Computed values

formula, symmetry, system, functional, remark, result
"ZrO₂:(Sr,Nb) in the polar Pca2₁ phase, on 6.25% and 12.5% of cation sites respectively", -, "unstressed, a single quasi-random Zr₂₆Nb₄Sr₂O₆₄ supercell, uniform P reversal in which polar and spacer layers trade places", HSE06 on r2SCAN+rVV10 geometries, -, theoretical band gap Eg (at the transition state) 4.5 eV
bare Ta(110) surface, -, "F atom (in F4W; bonded to W, and to Ta of the surface; one of 3 alike) of reacted WF6 (split into F4W (on Ta) and 2 × F (on Ta)), at a coverage of 0.81/nm²", r2SCAN on r2SCAN+rVV10 geometries, other products may be lower, ground-state partial charge on F from Bader analysis -0.72 e; atoms-in-molecules (AIM) charge on F with the core vacancy present and its charge counted -0.05 e; adsorbate Bader electron gain in the core-hole state (overstates charge transfer) 0.65
Si2CN4, Aea2, Pt on C's site, DD-RSH-CAM, "spin-orbit coupling matters here, and is left out; less sure for a partly filled d or f shell", trap level Et − Ev (0/+1) 1.86 eV; trap depth Ec − Et (0/+1) 5.60 eV; trap level Et − Ev (-1/0) 3.82 eV; trap depth Ec − Et (-1/0) 3.64 eV; trap level Et − Ev (-2/-1) 4.66 eV; trap depth Ec − Et (-2/-1) 2.80 eV
corundum (Al₂O₃), -, "Oᵢ–Oᵢ complex, charge +2, C1 symmetry, local vibrational mode: the 2nd highest of 2, mainly a stretch of O-O", HSE06 at r2SCAN's lattice, "its lab check passed, but had no case like this", harmonic vibrational frequency 1161 cm-1
hydroxylated (101) face of α-cristobalite (SiO₂) bearing 4.9 Q³ silanols per nm², -, "etch step (*CH2)SiF3 + HF(g) + NH3(g) → *CH3 + NH3(g) + SiF4(g) (HF breaking the last Si-C back bond, with NH3 as the proton's relay), cell area 1.63 nm²", r2SCAN+rVV10, -, new C-H bond length in the product 1.09 Å
Zr at the fcc Cu Σ13 (431)[1̄11] symmetric tilt boundary, -, 1 solute atom per 0.98 nm², r²SCAN, this method missed its lab check, "segregation energy at the most stable site, relative to a substitutional site in bulk Cu (negative = favorable segregation) -1.41 eV"
anatase TiO2, I41/amd, "interstitial K, in the lowest form on its migration path", HSE, not checked against measurements, "defect relaxation volume in charge state +1 at EF = E_VBM 17.0 Å3; V_rel (q = +1, EF = CBM) 16.8 Å3"
GaP, P63mc, "wurtzite structure, in tension along [0001], other stresses relaxed", r²SCAN, -, length of the most stretched Ga–P bond at 0% tensile strain 2.369 Å; length of the most stretched Ga–P bond at 1% tensile strain 2.383 Å; length of the most stretched Ga–P bond at 2.5% tensile strain 2.408 Å; length of the most stretched Ga–P bond at 5% tensile strain 2.455 Å; length of the most stretched Ga–P bond at 7.5% tensile strain 2.508 Å; length of the most stretched Ga–P bond at 10% tensile strain 2.569 Å
reaction MoOCl4(g) + 3 SiH3CH3(g) → MoSi2(s) + SiCl4(g) + CO(g) + 5 H2(g) + 2 CH4(g), -, -, ωB97M(2) with measured sublimation enthalpies and rev-vdW-DF2's formation energy of the solid, the same calculation in ωB97M-V missed its lab check, enthalpy change of the reaction at 298 K -3.73 eV
SiO₂/Si(110), -, Si atom (bonded to 1 O at 1.66 Å and 3 Si at 2.35 to 2.39 Å; 5.2 Å from the defect's centre; 1.0 Å into the Si from the interface) at interstitial H (charge -1; 1.3 Å into the amorphous SiO2 from the interface) in a stack, r2SCAN ΔSCF on HSE06 geometries, atoms' shifts narrowly missed their lab check; one small model of the interface; the frozen core made Si's shifts 12% too large in test molecules, "ΔBE (Si 2p, same atom, with defect minus without) -0.23 eV"
amorphous Ga-Zn oxide (Ga:Zn = 2:1), -, "Zn atom (neighbours O at 1.92, 1.96, 1.98 and 2.11 Å; nearest metal Ga at 2.69 Å; 3.39 Å from the defect) at interstitial H (charge +1; as a hydroxyl; nearest metals Ga at 2.5 Å, Zn at 2.6 Å, Ga at 3.2 Å, Zn at 3.3 Å and Ga at 3.3 Å)", r²SCAN, "not checked against measurements; a learned potential made the glass; includes a lasting rearrangement of the glass; without the cell's charged background, about 0.2 eV higher per unit of positive charge; with the core hole its sign may differ", initial-state chemical shift of the Zn 1s binding energy from its mean in the defect-free film 0.02 eV; initial-state chemical shift of the Zn 1s XPS binding energy from the same atom's defect-free value -0.28 eV
antipolar o-ZrO₂ (Pbca), -, "epitaxially strained to the (101) plane of the polar phase at +2% biaxial strain, in its own lowest-energy orientation", GGA-PBEsol, not checked against measurements, total energy relative to the ferroelectric orthorhombic (Pca2_1) film -2.7 meV per formula unit
diffusion of Ru within the plane of the Σ3 (112)/[11̄0] symmetric tilt GB of FCC Rh, -, -, GGA-PBEsol, the same calculation in r2SCAN missed its lab check, "E(substitutional Ru) − E(most stable Ru state there) 0.00 eV; energy of the Ru–vacancy pair on the Rh lattice sites above the Ru ground-state configuration there 1.69 eV; relative energy of the Ru interstitial or interstitialcy, referenced to the most stable Ru state there 2.83 eV"
monoclinic HfO₂, -, "Ca_Hf–Ti_Hf complex, charge -1, spin 1/2, about C1 symmetry, nucleus: Hf with 7 O at 1.98 to 2.30 Å, 2.18 Å from the atom with the most spin", r2SCAN on HSE06 geometries, this charge is never the stable one, spin density integrated over the atom's Voronoi cell -0.013 electrons
[TaO(C₅H₇O₂)₂(OH)](aq), -, "distorted octahedral, singlet, ligand bound by 4 carbonyl O; ligand, in any protonation state: acetylacetonate", B3LYP-D4/C-PCM with no outer waters, -, highest ν_harm 3798 cm-1
(0001)-oriented SiC (4H polytype) with one hydrogen atom bonded to each uppermost silicon atom, -, "band of the bend of SiH bonded to three C (10 modes per cell) at the reacting site before the step Si-H* + Hf(NMe2)4 → Si-Hf(NMe2)3* + HNMe2, 1.0 nm² surface cell", r2SCAN+rVV10, not checked against measurements, out-of-plane IR intensity per cell 0.0 km/mol
1L MoS₂ covered by amorphous Al₂O₃, -, "O dangling bond (backed by two Al) (charge -1; 1.1 Å into the amorphous Al2O3 from the interface; nearest its centre are O at 0.0 Å, Al at 1.7 Å and Al at 1.7 Å) in a stack", PBEsol on HSE06+D3(BJ) geometries, atoms' shifts narrowly missed their lab check; one small model of the interface; includes a wider rearrangement of the stack, "defect-induced initial-state O 1s CLS of a single atom at 0.0 Å from the centre of the defect -2.14 eV; initial-state ΔBE(Al 2p) due to the defect (single atom, lower ΔBE of 2 site types 1.7 Å from defect center) -0.84 eV; initial-state contribution to the defect-induced Al 2p binding-energy shift ΔEB of an individual atom 1.7 Å from the defect center (algebraically higher of 2 distinct shifts at that distance) -0.63 eV; defect-induced initial-state O 1s CLS of a single atom at 2.7 Å from the centre of the defect -0.76 eV; defect-induced initial-state O 1s CLS of a single atom at 2.8 Å from the centre of the defect -0.32 eV; defect-induced initial-state O 1s CLS of a single atom at 2.9 Å from the centre of the defect -0.42 eV"
the reaction cyclo[CH(SiCl2)CHCHCHCH]* → (Cp)* + SiCl2* on Si-terminated Mo5Si3(110), -, -, harmonic transition-state theory on optB88-vdW//rev-vdW-DF2, the same calculation in rev-vdW-DF2 missed its lab check on barriers, "decadic logarithm of the forward rate coefficient in s⁻¹ at 200 °C 3.8; decadic logarithm of the forward rate coefficient in s⁻¹ at 300 °C 5.5; decadic logarithm of the forward rate coefficient in s⁻¹ at 400 °C 6.7; log10 of the reverse rate constant in s⁻¹ at 300 °C, per site at unit coverages 7.4"
Ga₂O₃ with an amorphous structure, -, "O atom (bonded to 3 Ga; 2.86 Å from the defect) at an O vacancy with one H 3.0 Å away (charge -1; as H on metal; the missing O was bonded to 3 Ga; the metals nearest to the vacant site are Ga at 1.5 Å, Ga at 1.8 Å, Ga at 2.3 Å, Ga at 3.2 Å and Ga at 3.5 Å)", r²SCAN, "not checked against measurements; a learned potential made the glass; metals trap two of the electrons; without the cell's charged background, about 0.2 eV higher per unit of positive charge; with the core hole its sign may differ", initial-state chemical shift of the O 1s binding energy from its mean in the defect-free film -0.76 eV; initial-state chemical shift of the O 1s XPS binding energy from the same atom's defect-free value -0.36 eV
cubic Al, Fm3̄m, "N_i-O_i defect pair, 108-site cell, pair separation 3.24 Å, no common host neighbours, N with 4 and O with 4 Al neighbours", PBEsol on rescaled r2SCAN geometries, "not checked against measurements; the interaction reaches far, so further shells and periodic images may matter", binding energy Eb (positive values indicate an attractive interaction) 0.071 eV
HfZrO₄, Pc, "Ti_Hf–Hᵢ complex, polar orthorhombic phase, Hf and Zr in alternate (001) planes, charge -2, spin 1/2, about C1 symmetry, nucleus: Zr with 7 O at 2.05 to 2.25 Å, 3.42 Å from the atom with the most spin", r2SCAN on HSE06 geometries, hardly checked against measurements for such a metal; the isotropic part lacks core polarization; in a test radical the isotropic part was over 25% off the all-electron value, ⁹¹Zr anisotropic hyperfine coupling constant b (A∥ = a + 2b) 0.18 MHz
dissociation of adsorbed HCHO into adsorbed CH₂ and O on O-precovered Ru(0001) (11.8 O atoms per nm²), -, supercell area of 1.02 nm², rev-vdW-DF2, "the barrier may be too high, as the path starts above the reactants' lowest state; the layer rearranges into a higher form than its reference, and a lower one may exist", "breaking C-O bond distance at the TS 2.06 Å; imaginary frequency of the transition state (magnitude, rigid slab) 381 cm-1; transition-state net Bader charge of the adsorbate -0.63 e; ZPE difference between transition state and initial state -0.07 eV"
hexagonal La₂O₃(0001) hydroxylated to 10.0 OH groups/nm², -, "N atom (in C9H24HfN3; bonded to 2 C and Hf; accepting an H bond from O; one of 3 alike) of the adsorbed product of the step O-H* + Hf(NEtMe)4 → O-Hf(NEtMe)3* + HNEtMe, at a coverage of 0.83/nm²", r2SCAN ΔSCF on r2SCAN+rVV10 geometries, "its lab check passed, but had no case like this; one of several forms of this termination; the surface is metastable, as it has a lower form; the product may have lower forms; a little less sure, as it converged slowly", "N 1s BE (vs. E_vac of the adsorbate-free surface, one-point calibration to experiment) 401.24 eV"
S diffusion along the Σ5 (310)[001] symmetric tilt grain boundary in bcc Mo, -, -, r²SCAN, this method missed its lab check, "E(substitutional S) − E(most stable S state there) 0.56 eV; relative energy of the S interstitial or interstitialcy, referenced to the most stable S state there 0.00 eV"
amorphous ternary oxide containing gallium and zinc in a mole ratio of 1 to 1, -, "O atom (bonded to 2 Ga and 2 Zn; 2.62 Å from the defect) at an O vacancy (charge +2; the missing O was bonded to 2 Ga and 1 Zn; nearest metals Ga at 1.6 Å, Ga at 2.0 Å, Zn at 2.0 Å, Zn at 3.0 Å and Zn at 3.4 Å)", r²SCAN, such values missed their lab check; a learned potential made the glass; includes a lasting rearrangement of the glass, ¹⁷O C_Q -4.00 MHz; electric field gradient asymmetry parameter 0.39
amorphous Ta2O5 with 4.7 OH per nm², -, "etch step *Ta + *OH + HI(g) → *Ta-I + H2O(g) (HI turning OH into H2O), at a site with one Ta that starts bonded to O at 1.86, O at 1.90, O at 1.93, O at 1.97, O at 2.16 and O at 2.17 Å, 1.27 nm² cell", r2SCAN+rVV10, "one patch of a glass that a learned potential made; the surface is metastable, as it has a lower form", zero-point energy correction to the adsorption energy prior to reaction 0.03 eV; zero-point contribution to ΔE_rxn from separated reactants to separated products 0.08 eV
reaction Al(CH3CH(CH2)CH3)2* + Ni(tmeda)Cl2* → Al(CH3CH(CH2)CH3)2Cl* + Ni(tmeda)Cl* on Al-terminated NiAl(100), -, tmeda: tetramethylethylenediamine, harmonic transition-state theory on rev-vdW-DF2, "this method missed its lab check on barriers; the saddle has no imaginary mode on a rigid slab; the barrier may be far too high, as the path may not begin at the reactant's lowest pose", "lg(kf/s⁻¹) at 200 °C, site-normalised, unit coverages 3.3; lg(kf/s⁻¹) at 300 °C, site-normalised, unit coverages 5.3; lg(kf/s⁻¹) at 400 °C, site-normalised, unit coverages 6.6; log10 of the reverse rate constant in s⁻¹ at 300 °C, per site at unit coverages 4.4"
rutile MgF₂, P4₂/mnm, Agᵢ, r2SCAN with HSE06 band edges, a lower state may be missing; less sure for a partly filled d or f shell; an unsure finite-size correction; the host's gap may be too narrow; the guest may have taken a host atom's site, trap level Et − Ev (+1/+2) 2.31 eV; trap depth Ec − Et (+1/+2) 7.16 eV
solution-phase (aqueous) cleavage of Si-O in Si(OH)₃-OH by the OH⁻ ion, -, "extra explicit waters: 2, etchant: 1 M, mechanism: associative", ωB97M-V/SMD//B3LYP-D4, this method missed its lab check, ΔEel(separated reactants → reactant complex) -85.7 kJ/mol; electronic energy of the first transition state (Si-O bond formation) relative to the separated reactants -37.0 kJ/mol; electronic energy of the adduct intermediate relative to the separated reactants -72.8 kJ/mol; electronic energy of the silicon–oxygen bond cleavage transition state (TS2) referenced to the infinitely separated reactants -37.5 kJ/mol; electronic energy ΔE of the product complex referenced to the free reactants -81.1 kJ/mol
"Si dangling-bond defect (one Ge, one O and one Si neighbor) after Cl addition near the boundary between HfO₂/SiO₂ and Si₀.₅Ge₀.₅(001) strained to the Si lattice parameter", -, "d = 0.4 Å from interface 4 into Si₀.₅Ge₀.₅, lower Si₀.₅Ge₀.₅(001)/SiO₂ interface", HISS, "one site in one model; the site was built around H, so may be tight; a lower structure may be missing; not checked against measurements", "binding energy of Cl relative to a free Cl atom (positive if bound), charge state 0 before and after binding 4.41 eV; chlorine binding energy referenced to the free atom (Fermi energy at the Si₀.₅Ge₀.₅ valence-band maximum, positive if favourable) 4.41 eV; E_bind(Cl) (isolated-atom reference, exothermic positive, EF at midgap of Si₀.₅Ge₀.₅) 4.41 eV; Cl removal energy referenced to the free atom at EF = Ev + Eg of Si₀.₅Ge₀.₅ (positive if bound) 4.26 eV"
antiferrodistortive SrTiO₃, -, "W_Ti, charge +1, spin 1/2, about C1 symmetry, nucleus: W with 6 O at 1.88 to 1.97 Å, part of the defect and with the most spin", r2SCAN on HSE06 geometries, some of the distortion may be the host's own, spin density integrated over the atom's Voronoi cell 0.299 electrons
amorphous In-Ga-Zn oxide (In:Ga:Zn = 1:3:6), -, "Zn atom (bonded to 3 O and 1 H; to 4 O without the defect; 1.72 Å from the defect) at an O vacancy holding one H (charge +1; as H on metal; the missing O was bonded to 1 Ga and 2 Zn; nearest metals Zn at 1.8 Å, Ga at 1.8 Å, Ga at 2.8 Å, Zn at 2.9 Å and Zn at 3.4 Å)", r²SCAN, such values missed their lab check; a learned potential made the glass, C_Q(⁶⁷Zn) -11.5 MHz; electric field gradient asymmetry parameter 0.83